Pt-Pd-Cu compound Pt<sub>3</sub>Pd<sub>2</sub>Cu (P-3m1), (10-10) surface plane, t<sub>film</sub> = 9.4 Å by SCAN+rVV10 → work function Φ 5.34 eV
Pd2Au8Ag, (110) film, about 8 Å thick (on the ordered crystal's own axes), with Cu for the outermost Au by HSE06 hybrid DFT → work function Φ 4.75 eV
Mg-Nb-Co compound MgNbCo<sub>2</sub> (Fm-3m), (110) surface plane, t<sub>film</sub> = 4.2 Å by HISS (remark: doubtful) → work function Φ 4.35 eV
ScHfTi<sub>2</sub>Sb<sub>2</sub> (scandium hafnium titanium antimonide) (I4mm), (100) surface plane, t<sub>film</sub> = 3.9 Å by DFT (PBEsol) → work function Φ 3.71 eV
CoGa2Al6 (Immm), (001) surface, 18.7 Å film by DFT-LDA → work function Φ 4.52 eV
Rh-In compound RhIn<sub>2</sub>, (10-10) film, ≈13 Å thick, In → Mg substitution at the outermost In sites by v2-sregTM → work function Φ 3.75 eV
Ti5Co (P63/mmc), (10-10) surface, 4.7 Å film by BEEF-vdW → work function Φ 3.93 eV
Sc-Rh-Ni compound Sc<sub>4</sub>RhNi<sub>2</sub> (R-3m), (0001) surface plane, t<sub>film</sub> = 21.6 Å by HSE06 hybrid DFT → work function Φ 2.73 eV
Ir-In compound IrIn<sub>2</sub> (I4/mcm), (101) surface plane, t<sub>film</sub> = 6.4 Å by HSE03+SOC → work function Φ 4.50 eV
CrNiP (Pnma), (010) surface, 7.0 Å film by HSE06 hybrid DFT (remark: not the ground state; doubtful) → work function Φ 4.64 eV
Sr-Mg-La compound Sr<sub>4</sub>Mg<sub>5</sub>La (P4/mmm), (110) surface plane, t<sub>film</sub> = 8.6 Å by HSE06 hybrid DFT → work function Φ 2.80 eV
NbSn2 (I4/mmm), (100) surface, 7.3 Å film by AM05 → work function Φ 3.97 eV
Sc-In-Al compound Sc<sub>4</sub>InAl (P-6m2), (11-20) surface plane, t<sub>film</sub> = 9.8 Å by SOGGA → work function Φ 3.73 eV
Mg-Sc-Pt compound MgScPt (Pnma), (001) surface plane, t<sub>film</sub> = 12.4 Å by r²SCAN+SOC → work function Φ 3.39 eV
Pt-Ag compound PtAg<sub>3</sub> (Pm-3m), (311) surface plane, t<sub>film</sub> = 4.8 Å by HSE03 (remark: doubtful) → work function Φ 4.34 eV
(010) VWGeSi<sub>3</sub> surface (Amm2), t<sub>film</sub> = 4.5 Å by r2SCAN meta-GGA → work function Φ 4.55 eV
Mo-Al compound MoAl (Fd-3m), (110) surface plane, t<sub>film</sub> = 6.5 Å by DFT (PBEsol) → work function Φ 4.58 eV
Co-Pt-Cu compound Co<sub>3</sub>Pt<sub>4</sub>Cu (P4/mmm), (110) surface plane, t<sub>film</sub> = 3.8 Å by HSE06 hybrid DFT (remark: doubtful: the cells may be in different spin or electronic states, so their differences needn't come from the stated change) → work function Φ 5.04 eV
La6AlSb2, (10-10) film, about 7 Å thick (on the ordered crystal's own axes) by HSE06 hybrid DFT → work function Φ 2.72 eV
Ti<sub>2</sub>Cu<sub>3</sub>Si (titanium copper silicide) (P6<sub>3</sub>/mmc), (10-10) surface plane, t<sub>film</sub> = 4.2 Å by r2SCAN meta-GGA (remark: doubtful) → work function Φ 4.08 eV
FeB<sub>2</sub> (iron boride) (P6<sub>3</sub>/mmc), (10-10) surface plane, t<sub>film</sub> = 9.6 Å by DFT (PBEsol) → work function Φ 4.67 eV
Co2AgCu (R3m), (11-20) surface, 3.9 Å film by HSE06 hybrid DFT (remark: doubtful: the run may have ended in a false, metastable or unconverged electronic or spin state) → work function Φ 4.02 eV
Pd-Au-In compound Pd<sub>8</sub>AuIn<sub>2</sub> (C2/m), (100) surface plane, t<sub>film</sub> = 13.4 Å by r2SCAN meta-GGA → work function Φ 4.47 eV
YPd<sub>7</sub>Si<sub>2</sub> (yttrium palladium silicide) (I4/mmm), (100) surface plane, t<sub>film</sub> = 8.0 Å by DFT (PBEsol) → work function Φ 4.46 eV